DFT results

[r²SCAN on HSE06 geometries] α-aluminum(III) oxide (space group R3̄c), Ge–Cl complex (GeAl–ClO), charge -1, spin 1/2, about C1 symmetry, nucleus: O with 4 Al at 1.86 to 1.99 Å, 2.81 Å from the atom with the most spin (remark: in a test radical the isotropic part was over 25% off the all-electron value): isotropic part of the ¹⁷O hyperfine tensor = -57.8 MHz, uniaxial hyperfine constant b of the oxygen-17 nucleus (A∥ = a + 2b) = -5.59 MHz
[DD-PBE0 on HSE06 geometries] monoclinic ZrO2 (space group P21/c), La on Zr's site next to N on O's site, charge -1, spin 1/2, on the O site with 4 Zr at a mean 2.21 Å, about C1 symmetry, nucleus: O with 3 Zr at 2.05 to 2.13 Å, 2.83 Å from the atom with the most spin (remark: this charge is never the stable one): isotropic part of the ¹⁷O hyperfine tensor = -3.71 MHz, uniaxial hyperfine constant b of the oxygen-17 nucleus (A∥ = a + 2b) = -2.50 MHz, ¹⁷O quadrupolar coupling constant CQ = -0.58 MHz, spin density integrated over the atom's Voronoi cell = 0.013 electrons
[HSE] m-hafnium(IV) oxide, H–Sr complex (Hᵢ–Sr(Hf)), charge 0, spin 1/2, about C1 symmetry, nucleus: O with 2 Hf at 2.03 to 2.10 Å, 1 O at 2.08 Å and 1 Sr at 2.36 Å, with the most spin (remark: this charge is never the stable one): isotropic part of the ¹⁷O hyperfine tensor = -55.5 MHz, uniaxial hyperfine constant b of the oxygen-17 nucleus (A∥ = a + 2b) = -90.8 MHz, ¹⁷O quadrupolar coupling constant CQ = -9.13 MHz, η = 0.28, spin density integrated over the atom's Voronoi cell = 0.557 electrons, spin-up minus spin-down s occupation in the atom's PAW sphere = 0.011 electrons
[r²SCAN on HSE06 geometries] ordered Hf₀.₅Zr₀.₅O₂ (space group Pc), Zn dopant on a Hf site (ZnHf), polar orthorhombic phase, Hf and Zr in alternate (001) planes, charge -1, spin 1/2, about C1 symmetry, nucleus: O with 1 Zn at 2.09 Å, 1 Hf at 2.26 Å and 1 Zr at 2.28 Å, with the most spin (remark: this charge is never the stable one; in a test radical the isotropic part was over 25% off the all-electron value): isotropic part of the ¹⁷O hyperfine tensor = -93.9 MHz, uniaxial hyperfine constant b of the oxygen-17 nucleus (A∥ = a + 2b) = -115 MHz